A (100)-oriented surface of tetragonal TlAlPo₂ in I4/mcm (t_film = 8.6 Å) was studied in SCAN+rVV10, where its theoretical energy gap equals 0.71 eV.